Zn9Sc2Ca (space group C2/m) was studied in SG4 (remark: doubtful: it includes the strain energy of another functional's geometry), where its formation energy equals -0.30 eV atom⁻¹.
Hg3Cd3MgS7 (space group Cm) was studied in rSCAN (remark: doubtful: it includes the strain energy of another functional's geometry), where its formation energy equals -0.66 eV atom⁻¹.
FrNa2Li3P2 (space group R-3m) was studied in BEEF-vdW (remark: doubtful: it includes the strain energy of another functional's geometry), where its formation energy equals -0.40 eV atom⁻¹.
NiCoFe10Mn2 (space group Amm2) was studied in r²SCAN (remark: doubtful: it includes the strain energy of another functional's geometry), where its formation energy equals 0.23 eV atom⁻¹.
Within HSE06, BaIrPdO6 (space group P312) (remark: doubtful: it includes the strain energy of another functional's geometry) is found to have a formation energy of -1.05 eV atom⁻¹.
CoAuS2 (space group P2/c) was studied in PBEsol, where its formation energy equals -0.37 eV atom⁻¹.
Within MS-PBEl, BiCuAuIn (space group P3m1) (remark: doubtful: it includes the strain energy of another functional's geometry) is found to have a formation energy of -0.09 eV atom⁻¹.
TiC2O6 (space group P21/c) was studied in PBEsol, where its formation energy equals -1.93 eV atom⁻¹.
Within HSE06, AgCuO2 (space group I4122) is found to have a formation energy of -0.12 eV atom⁻¹.
ZrNb2Te6 (space group C2/m) was studied in HSE06+D3(BJ) (remark: doubtful: it includes the strain energy of another functional's geometry), where its formation energy equals -0.63 eV atom⁻¹.
Within HSE06, Zn4AgAu3 (space group R-3m) (remark: doubtful: it includes the strain energy of another functional's geometry) is found to have a formation energy of -0.22 eV atom⁻¹.
GaPd2CaGe (space group P4/nmm) was studied in r²SCAN, where its formation energy equals -0.75 eV atom⁻¹.
PtNi4Rh3Ag (space group Cm) was studied in PET-OMat-S (machine-learned potential), where its formation energy equals 0.11 eV atom⁻¹.
Ni6MgP4 (space group P-6m2) was studied in r²SCAN, where its formation energy equals -0.55 eV atom⁻¹.
CuFeSb2Te2 (space group Pmc21) was studied in SOGGA (remark: not the ground state), where its formation energy equals 0.20 eV atom⁻¹.
Within rev-vdW-DF2, ZnRe2O8 (space group P-3m1) is found to have a formation energy of -1.63 eV atom⁻¹.
Within LDA, AlIr8 (space group I4/mmm) (remark: doubtful: it includes the strain energy of another functional's geometry) is found to have a formation energy of -0.12 eV atom⁻¹.
SnPbSTe (space group Cm) was studied in LDA (remark: doubtful: it includes the strain energy of another functional's geometry), where its formation energy equals -0.45 eV atom⁻¹.
Sb3Te2Se2 (space group C2/m) was studied in OFR2 (remark: doubtful: it includes the strain energy of another functional's geometry), where its formation energy equals -0.12 eV atom⁻¹.
Within HSE06, GaSbO4 (space group C2/m) is found to have a formation energy of -1.57 eV atom⁻¹.
In5As3PSb (space group P1) was studied in r²SCAN, where its formation energy equals -0.35 eV atom⁻¹.
TaCs2Br3ClI2 (space group Fmm2) was studied in r2SCAN+SOC, where its formation energy equals -1.57 eV atom⁻¹.
AlPt2CaSi (space group P4/nmm) was studied in N12 (remark: doubtful: it includes the strain energy of another functional's geometry), where its formation energy equals -0.94 eV atom⁻¹.
In5Sb2PS3 (space group Pmm2) was studied in PET-OMat-S (machine-learned potential), where its formation energy equals -0.28 eV atom⁻¹.
Within LDA, Y2NiIn (space group P4/mmm) (remark: doubtful: it includes the strain energy of another functional's geometry) is found to have a formation energy of -0.46 eV atom⁻¹.
Ga2InPSb2 (space group Cm) was studied in HSE06, where its formation energy equals -0.25 eV atom⁻¹.
Within SevenNet-0 (machine-learned potential), Ni3GaTe2 (space group P63/mmc) (remark: doubtful: it includes the strain energy of another functional's geometry) is found to have a formation energy of -0.33 eV atom⁻¹.
Within MACE-MPA-0 (machine-learned potential), NiCo3Ti8 (space group C2/m) is found to have a formation energy of -0.29 eV atom⁻¹.
Al2Pd8Sb (space group C2/m) was studied in r2SCAN+SOC (remark: doubtful: it includes the strain energy of another functional's geometry), where its formation energy equals -0.59 eV atom⁻¹.
Y6As5Bi (space group C2/m) was studied in optB88-vdW (remark: doubtful: it includes the strain energy of another functional's geometry), where its formation energy equals -1.51 eV atom⁻¹.
Within r²SCAN, InGaSe3 (space group Cc) is found to have a formation energy of -0.69 eV atom⁻¹.
Hg2Cd2SiGeSe8 (space group C2) was studied in HSE06, where its formation energy equals -0.48 eV atom⁻¹.